First-principles data

PBEsol+DMFT run on Zn2Ni2Ge(10-10) slab (P-3m1), slab thickness = 6.8 Å finished: largest long-lived d-shell local moment in the paramagnetic state = 0.054 μ_B, largest instantaneous d-shell moment m_inst = 0.933 μ_B, mass enhancement factor = 1.189
PBEsol+DMFT run on Al6Ni3Co2Ru (Pmm2) finished: largest long-lived d-shell local moment in the paramagnetic state = 0.295 μ_B, largest instantaneous d-shell moment m_inst = 1.343 μ_B
PBEsol+DMFT run on Fe3MnHf4(110) slab (P4/mmm), slab thickness = 4.4 Å finished: largest long-lived d-shell local moment in the paramagnetic state = 2.077 μ_B, largest instantaneous d-shell moment m_inst = 2.707 μ_B
PBEsol+DMFT run on Ba2LaRuO6 (P-1), Mg substituting for La, 1 in 4 (remark: not the ground state) finished: largest long-lived d-shell local moment in the paramagnetic state = 2.240 μ_B, largest instantaneous d-shell moment m_inst = 2.596 μ_B
PBEsol+DMFT run on BiCu2O4 (C2/c), Te_{Bi}, site fraction 1/4 finished: largest long-lived d-shell local moment in the paramagnetic state = 0.690 μ_B, largest instantaneous d-shell moment m_inst = 0.918 μ_B
PBEsol+DMFT run on PtPdCaGe2 (I-4m2), neutral V_{Pt}, supercell of 25 atoms finished: largest long-lived d-shell local moment in the paramagnetic state = 0.021 μ_B, largest instantaneous d-shell moment m_inst = 0.712 μ_B
PBEsol+DMFT run on GdFe2B2 (I4/mmm) finished: largest long-lived d-shell local moment in the paramagnetic state = 0.440 μ_B, largest instantaneous d-shell moment m_inst = 1.746 μ_B, mass enhancement factor = 1.554
PBEsol+DMFT run on Al4AgCu3O8 (R-3m) finished: largest long-lived d-shell local moment in the paramagnetic state = 0.000 μ_B, largest instantaneous d-shell moment m_inst = 0.343 μ_B
PBEsol+DMFT run on Co2RhFe(100) slab (I-4m2), slab thickness = 5.4 Å finished: largest long-lived d-shell local moment in the paramagnetic state = 2.720 μ_B, largest instantaneous d-shell moment m_inst = 2.892 μ_B
PBEsol+DMFT run on MnGa4 (R-3m) finished: largest long-lived d-shell local moment in the paramagnetic state = 0.665 μ_B, largest instantaneous d-shell moment m_inst = 1.989 μ_B
PBEsol+DMFT run on Cr2MgTe4 (I41/amd), Ti_{Cr}, site fraction 1/8 finished: largest long-lived d-shell local moment in the paramagnetic state = 3.378 μ_B, largest instantaneous d-shell moment m_inst = 3.574 μ_B
PBEsol+DMFT run on Ti6CrGa5 (Immm) finished: largest long-lived d-shell local moment in the paramagnetic state = 0.316 μ_B, largest instantaneous d-shell moment m_inst = 1.970 μ_B, mass enhancement factor = 1.241